hafnium cobalt silicide (HfCoSi) (space group Pnma, no. 62), substitutional Al on the Co site (AlCo), 1 in 8 by r2SCAN -> density of states N(E) averaged over approximately EF ± 0.4 eV 0.585 states/eV per atom
lithium palladium bromide (Li2PdBr6) (space group P-31m, no. 162) by LDA -> hole effective mass (harmonic mean over directions) 1.697 mₑ, elastic stiffness coefficient c11 44.28 GPa, elastic stiffness coefficient c12 12.01 GPa, elastic stiffness coefficient c13 6.49 GPa, elastic stiffness coefficient c33 21.80 GPa
intermetallic VCrRuGa (space group F-43m, no. 216) by r2SCAN (remark: doubtful: it includes the strain energy of another functional's geometry) -> ΔEf -0.34 eV atom⁻¹
Mg2Ir5B2Ge (space group P4/mbm), Sb substituting for Ge, 1 in 4 by HISS -> density of states N(E) averaged over approximately EF ± 0.4 eV 0.098 states/eV per atom
vanadium aluminum germanide (V6AlGe) (space group Pm-3, no. 200), substitutional As on the Ge site (As_Ge), 1 in 4 by PBEsol -> substitution energy -0.51 eV
Fe5Co (space group P-3m1), (11-20) surface, 4.0 Å film by PBEsol+SOC -> density of states N(E) averaged over approximately EF ± 0.2 eV 1.003 states/eV per atom, maximum local spin moment 2.628 μB, largest absolute orbital contribution to an atom's magnetic moment 0.072 μB
cadmium mercury zinc telluride (Cd3HgZn4Te8) (space group R3m, no. 160), substitutional vanadium on the Zn site (site 2 of 4), 1 in 12 by LDA (remark: doubtful: it includes the strain energy of another functional's geometry) -> substitution energy 1.82 eV
intermetallic Rh2Al3In3 (space group Pmc21, no. 26) by PET-OMat-S (machine-learned potential) -> ΔEf -0.39 eV atom⁻¹
Sn5S9Se (space group P3m1), Ge substituting for Sn (site 5 of 5), 1 in 15 by vdW-DF2 (remark: doubtful: it includes the strain energy of another functional's geometry) -> substitution energy 0.89 eV
Bi2O2S (space group Pnnm, no. 58) by HSE06 -> cell volume per atom 17.9 Å3/atom
Cd3S2Te(010) slab (space group Fdd2, no. 43), 19.2 Å film by r2SCAN+D4+SOC (remark: doubtful: it includes the strain energy of another functional's geometry) -> γ_surf 0.42 J/m2
AlN (space group Fm-3m) by LC-ωPBE -> calculated VBM–CBM gap 11.65 eV; vs expt.: AlN (wurtzite, P63mc): band gap 6.2 eV (298 K)
BaPtSnGe2 (space group I4mm), neutral O interstitial, 25-atom cell by LDA -> density of states N(E) averaged over approximately EF ± 0.4 eV 0.359 states/eV per atom
SrCuSF(100) slab (space group P4/nmm, no. 129), 13.6 Å film by HSE06 -> E_vac − E_VBM 4.44 eV
intermetallic Y2AgCu4Ga3 (space group C222, no. 21), substitutional Sn on the Ga site (SnGa) (4-fold site), 1 in 9 by r2SCAN+SOC (remark: doubtful: it includes the strain energy of another functional's geometry) -> substitution energy -0.06 eV
Ba2SrS3 (space group P-3m1), (10-10) surface, 7.6 Å film by SCAN -> calculated direct gap Eg,dir 2.728 eV
SrH2S2 (space group P-3m1), sheet, 2 layers by LDA -> energy of cleavage 0.33 J/m2
intermetallic CrPdAu2 (space group P4/mmm, no. 123), neutral Pd on the Cr site (PdCr), 32-atom cell, from the pure elements by r2SCAN+rVV10 (remark: doubtful: it includes the strain energy of another functional's geometry) -> defect formation energy 0.21 eV
Zr2Ta4C5Si (space group Pm, no. 6), neutral Ta monovacancy (VTa) (6-fold site), 24-atom cell by r2SCAN -> density of states N(E) averaged over approximately EF ± 0.4 eV 0.277 states/eV per atom
TiN3Cl3 (space group P-1, no. 2), neutral Ti monovacancy (VTi), 28-atom cell, from the pure elements by rVV10 -> defect formation energy 9.67 eV
Ga2SiS (space group I-42d), Ge substituting for Ga, 1 in 20 by r2SCAN -> cell parameter a 5.535 Å, cell parameter along the c axis 11.28 Å, average nearest-neighbor distance at the 4-coordinate dopant site 2.490 Å, lattice volume change on a per-atom basis 0.328 %
Zr2TaC2N (space group P3m1) by HSE06 -> calculated VBM–CBM gap 0.00 eV
lanthanum zinc aluminum silicide (LaZnAl2Si) (space group I4mm, no. 107), neutral La monovacancy (VLa), 25-atom cell by WC -> density of states N(E) averaged over approximately EF ± 0.4 eV 0.422 states/eV per atom
TiCuGeSi(100) slab (space group P4/nmm, no. 129), 9.0 Å film by r2SCAN+rVV10 -> calculated VBM–CBM gap 0.00 eV